Computed values

## monoclinic HfO₂ [P2₁/c], osmium atom occupying a hafnium lattice site, spin-polarized, total moment 1 μB at charge state +3 and 2 μB at charge state +2
HISS results
remark: the host also self-traps holes; such values missed their lab check
vertical photoionization energy for hole emission from charge state +3: 1.59 eV